We ran rev-vdW-DF2 on an adlayer of dmap on Al/Cu-terminated η2-CuAl(001) (axes b < c < a) (1.23 nm² cell, dmap: 1-dimethylamino-2-propoxide) (remark: not checked against measurements) and found that its adlayer energy of formation normalised per adsorbate, 0.8 adsorbates per nm², reference gases CH₄, H₂O, NH₃ and H₂ is 2.23 eV, its adlayer energy of formation normalised per adsorbate, 1.6 adsorbates per nm², reference gases CH₄, H₂O, NH₃ and H₂ is 2.22 eV, its adlayer energy of formation normalised per adsorbate, 2.4 adsorbates per nm², reference gases CH₄, H₂O, NH₃ and H₂ is 2.31 eV and its adlayer energy of formation normalised per adsorbate, 3.2 adsorbates per nm², reference gases CH₄, H₂O, NH₃ and H₂ is 2.73 eV.